Q: What does r2SCAN give for an O atom (bonded to 1 In, 1 Ga and 1 Zn; 2.67 Å from the defect) at interstitial H (charge -1; as H on metal; nearest metals In at 1.8 Å, In at 2.1 Å, Zn at 2.5 Å, Ga at 2.5 Å and Zn at 3.2 Å) in amorphous In-Ga-Zn oxide (In:Ga:Zn = 4:2:3) (remark: not checked against measurements; a learned potential made the glass; usually not the lowest form at this charge; without the cell's charged background, about 0.2 eV higher per unit of positive charge; with the core hole its sign may differ)?
A: The ΔE<sub>B</sub>(O 1s, initial state) with respect to the pristine-film O average is -0.15 eV and the O 1s binding energy shift without final-state effects, relative to the same atom in the absence of the defect is -0.30 eV.

Task: estimate the r2SCAN result for an O atom (bonded to 2 In and 2 Zn; 3.20 Å from the defect) at interstitial H (charge -1; as a hydroxyl; nearest metals Zn at 2.4 Å, Ga at 2.4 Å, Zn at 2.6 Å, Ga at 2.9 Å and Zn at 3.2 Å) in amorphous In-Ga-Zn oxide (In:Ga:Zn = 1:3:6) (remark: not checked against measurements; a learned potential made the glass; it may ionize in a larger cell; metals trap two of the electrons, and in HSE06 such forms are almost never as stable as charge +1; without the cell's charged background, about 0.2 eV higher per unit of positive charge; with the core hole its sign may differ).
Answer: ΔE<sub>B</sub>(O 1s, initial state) with respect to the pristine-film O average -0.27 eV and O 1s binding energy shift without final-state effects, relative to the same atom in the absence of the defect -0.15 eV

Q: What does r2SCAN give for an O atom (bonded to 3 Ga; 2.56 Å from the defect) at interstitial H (charge +1; as a hydroxyl; nearest metals Ga at 2.5 Å, Ga at 2.5 Å, Ga at 2.7 Å, Ga at 3.3 Å and Ga at 3.5 Å) in amorphous oxide of In and Ga in the atomic ratio 1:2 (remark: not checked against measurements; a learned potential made the glass; without the cell's charged background, about 0.2 eV higher per unit of positive charge; with the core hole its sign may differ)?
A: The ΔE<sub>B</sub>(O 1s, initial state) with respect to the pristine-film O average is 0.01 eV and the O 1s binding energy shift without final-state effects, relative to the same atom in the absence of the defect is 0.15 eV.

Task: estimate the r2SCAN result for an O atom (neighbours Ga at 2.04 Å (which has 5 O), In at 2.08 Å (5 O), Zn at 2.17 Å (5 O), In at 2.21 Å (5 O); 3.84 Å from the defect) at an O vacancy holding one H (charge +1; as H on metal; the missing O was bonded to 2 In and 1 Ga; nearest metals Ga at 1.9 Å, In at 2.3 Å, In at 2.6 Å, Zn at 2.8 Å and In at 3.1 Å) in amorphous InGaZnO<sub>4</sub> cooled from the melt at 270 K/ps (remark: not checked against measurements; a learned potential made the glass; without the cell's charged background, about 0.2 eV higher per unit of positive charge; with the core hole its sign may differ).
Answer: ΔE<sub>B</sub>(O 1s, initial state) with respect to the pristine-film O average 0.19 eV and O 1s binding energy shift without final-state effects, relative to the same atom in the absence of the defect 0.45 eV

Task: estimate the r2SCAN result for an O atom (bonded to 2 In and 1 Ga; 2.67 Å from the defect) at an O vacancy holding two H (charge 0; as two H on metals; the missing O was bonded to 3 In and 1 Zn; nearest metals In at 2.1 Å, Zn at 2.3 Å, In at 2.5 Å, In at 2.6 Å and Zn at 3.4 Å) in amorphous 1:1:2 indium-gallium-zinc oxide (remark: not checked against measurements; a learned potential made the glass; includes a lasting rearrangement of the glass; with the core hole its sign may differ).
Answer: ΔE<sub>B</sub>(O 1s, initial state) with respect to the pristine-film O average 0.35 eV and O 1s binding energy shift without final-state effects, relative to the same atom in the absence of the defect 0.06 eV

Task: estimate the r2SCAN result for an O atom (of a hydroxyl; neighbours Zn at 1.99 Å (which has 4 O), Zn at 2.04 Å (5 O), Zn at 2.14 Å (5 O); H at 0.984 Å; 0.98 Å from the defect) at interstitial H (charge +1; as a hydroxyl; nearest metals Zn at 2.3 Å, Zn at 2.4 Å, Zn at 2.4 Å, Zn at 2.6 Å and Zn at 2.7 Å) in amorphous 1:1:4 indium-gallium-zinc oxide (remark: not checked against measurements; a learned potential made the glass; includes a lasting rearrangement of the glass; without the cell's charged background, about 0.2 eV higher per unit of positive charge; with the core hole its sign may differ).
Answer: ΔE<sub>B</sub>(O 1s, initial state) with respect to the pristine-film O average 0.54 eV and O 1s binding energy shift without final-state effects, relative to the same atom in the absence of the defect 0.89 eV

Q: What does r2SCAN give for an O atom (bonded to 4 In; 2.86 Å from the defect) at interstitial H (charge +1; as a hydroxyl; nearest metals Ga at 2.3 Å, In at 2.6 Å, In at 2.8 Å, In at 3.0 Å and In at 3.0 Å) in amorphous oxide of In and Ga in the atomic ratio 3:1 (remark: not checked against measurements; a learned potential made the glass; without the cell's charged background, about 0.2 eV higher per unit of positive charge; with the core hole its sign may differ)?
A: The ΔE<sub>B</sub>(O 1s, initial state) with respect to the pristine-film O average is -0.06 eV and the O 1s binding energy shift without final-state effects, relative to the same atom in the absence of the defect is 0.10 eV.

Q: What does r2SCAN give for an O atom (bonded to 2 Ga and 2 Zn; 3.84 Å from the defect) at an O vacancy holding two H (charge +2; as one H on metal and a hydroxyl; the missing O was bonded to 3 Ga; nearest metals Ga at 1.6 Å, Ga at 2.0 Å, Ga at 2.3 Å, Zn at 3.1 Å and Ga at 3.2 Å) in amorphous Ga-Zn oxide (Ga:Zn = 2:1) (remark: not checked against measurements; a learned potential made the glass; without the cell's charged background, about 0.2 eV higher per unit of positive charge; with the core hole its sign may differ)?
A: The ΔE<sub>B</sub>(O 1s, initial state) with respect to the pristine-film O average is -0.11 eV and the O 1s binding energy shift without final-state effects, relative to the same atom in the absence of the defect is 0.03 eV.

Q: What does r2SCAN give for an O atom (bonded to 2 Ga and 2 Zn; 3.84 Å from the defect) at an O vacancy holding one H (charge +1; as H on metal; the missing O was bonded to 2 In, 1 Ga and 1 Zn; nearest metals In at 2.1 Å, In at 2.2 Å, Ga at 2.2 Å, Zn at 2.6 Å and Zn at 3.6 Å) in amorphous 1:3:2 indium-gallium-zinc oxide (remark: not checked against measurements; a learned potential made the glass; without the cell's charged background, about 0.2 eV higher per unit of positive charge; with the core hole its sign may differ)?
A: The ΔE<sub>B</sub>(O 1s, initial state) with respect to the pristine-film O average is 0.54 eV and the O 1s binding energy shift without final-state effects, relative to the same atom in the absence of the defect is 0.26 eV.

Q: What does r2SCAN give for an O atom (bonded to 3 In; 3.10 Å from the defect) at interstitial H (charge -1; as a hydroxyl; nearest metals In at 2.6 Å, In at 2.7 Å, In at 2.8 Å, In at 2.9 Å and In at 2.9 Å) in amorphous oxide of In and Zn in the atomic ratio 5:1 (remark: not checked against measurements; a learned potential made the glass; it may ionize in a larger cell; metals trap two of the electrons, and in HSE06 such forms are almost never as stable as charge +1; includes a lasting rearrangement of the glass; without the cell's charged background, about 0.2 eV higher per unit of positive charge; with the core hole its sign may differ)?
A: The ΔE<sub>B</sub>(O 1s, initial state) with respect to the pristine-film O average is 0.18 eV and the O 1s binding energy shift without final-state effects, relative to the same atom in the absence of the defect is -0.18 eV.

Task: estimate the r2SCAN result for an O atom (bonded to 1 In and 2 Ga; 3.33 Å from the defect) at interstitial H (charge -1; as a hydroxyl; nearest metals Ga at 2.5 Å, In at 2.6 Å, In at 2.8 Å, In at 2.9 Å and In at 3.0 Å) in amorphous oxide of In and Ga in the atomic ratio 1:1 (remark: not checked against measurements; a learned potential made the glass; metals trap two of the electrons, and in HSE06 such forms are almost never as stable as charge +1; includes a lasting rearrangement of the glass; without the cell's charged background, about 0.2 eV higher per unit of positive charge; with the core hole its sign may differ).
Answer: ΔE<sub>B</sub>(O 1s, initial state) with respect to the pristine-film O average 0.22 eV and O 1s binding energy shift without final-state effects, relative to the same atom in the absence of the defect -0.14 eV

Q: What does r2SCAN give for an O atom (bonded to 1 In and 4 Zn; 3.32 Å from the defect) at an O vacancy holding one H (charge +1; as H on metal; the missing O was bonded to 1 In and 3 Zn; nearest metals Zn at 1.9 Å, Zn at 2.0 Å, In at 2.3 Å, Zn at 2.4 Å and Zn at 3.1 Å) in amorphous oxide of In and Zn in the atomic ratio 1:3 (remark: not checked against measurements; a learned potential made the glass; without the cell's charged background, about 0.2 eV higher per unit of positive charge; with the core hole its sign may differ)?
A: The ΔE<sub>B</sub>(O 1s, initial state) with respect to the pristine-film O average is -0.48 eV and the O 1s binding energy shift without final-state effects, relative to the same atom in the absence of the defect is 0.01 eV.

Task: estimate the r2SCAN result for an O atom (bonded to 2 In and 1 Zn; 2.47 Å from the defect) at interstitial H (charge -1; as H on metal; nearest metals Zn at 1.7 Å, In at 1.8 Å, Zn at 3.0 Å, In at 3.2 Å and In at 3.3 Å) in amorphous oxide of In and Zn in the atomic ratio 2:1 (remark: not checked against measurements; a learned potential made the glass; usually not the lowest form at this charge; without the cell's charged background, about 0.2 eV higher per unit of positive charge; with the core hole its sign may differ).
Answer: ΔE<sub>B</sub>(O 1s, initial state) with respect to the pristine-film O average -0.40 eV and O 1s binding energy shift without final-state effects, relative to the same atom in the absence of the defect -0.05 eV

Task: estimate the r2SCAN result for an O atom (bonded to 2 In and 1 Ga; to 3 In and 1 Ga without the defect; 2.28 Å from the defect) at interstitial H (charge -1; as a hydroxyl; nearest metals Ga at 2.4 Å, In at 2.4 Å, Zn at 2.5 Å, Zn at 2.7 Å and In at 3.1 Å) in amorphous 2:2:1 indium-gallium-zinc oxide (remark: not checked against measurements; a learned potential made the glass; metals trap two of the electrons, and in HSE06 such forms are almost never as stable as charge +1; includes a lasting rearrangement of the glass; without the cell's charged background, about 0.2 eV higher per unit of positive charge; with the core hole its sign may differ).
Answer: ΔE<sub>B</sub>(O 1s, initial state) with respect to the pristine-film O average -0.69 eV and O 1s binding energy shift without final-state effects, relative to the same atom in the absence of the defect -0.31 eV

Q: What does r2SCAN give for an O atom (bonded to 4 Ga; 2.63 Å from the defect) at interstitial H (charge -1; as H on metal; nearest metals Ga at 1.6 Å, Ga at 2.1 Å, Ga at 2.8 Å, Ga at 2.8 Å and Ga at 3.5 Å) in Ga<sub>2</sub>O<sub>3</sub> in the amorphous phase (remark: not checked against measurements; a learned potential made the glass; usually not the lowest form at this charge; without the cell's charged background, about 0.2 eV higher per unit of positive charge; with the core hole its sign may differ)?
A: The ΔE<sub>B</sub>(O 1s, initial state) with respect to the pristine-film O average is -0.17 eV and the O 1s binding energy shift without final-state effects, relative to the same atom in the absence of the defect is -0.20 eV.

Q: What does r2SCAN give for an O atom (bonded to 4 In; 3.81 Å from the defect) at interstitial H (charge +1; as a hydroxyl; nearest metals Zn at 2.3 Å, In at 2.3 Å, Zn at 2.4 Å, Ga at 2.7 Å and Zn at 3.0 Å) in amorphous 2:1:3 indium-gallium-zinc oxide (remark: not checked against measurements; a learned potential made the glass; without the cell's charged background, about 0.2 eV higher per unit of positive charge; with the core hole its sign may differ)?
A: The ΔE<sub>B</sub>(O 1s, initial state) with respect to the pristine-film O average is 0.28 eV and the O 1s binding energy shift without final-state effects, relative to the same atom in the absence of the defect is 0.11 eV.